Calculations on NaInGeSe4 in P1, no. 1 with the study of doping limits (r²SCAN+rVV10, against HSE06's band edges) yield an n-type doping limit below the CBM of 0.58 eV, a p-type Fermi-level pinning energy above the valence-band maximum of 1.08 eV and a lesser of the p-type doping limit above EV and the n-type doping limit below EC of 0.58 eV.